{"compound": "monoclinic SnVPt2Se8", "space_group": "P2/m", "method": "LDA", "net magnetization [μB per atom]": 0.1}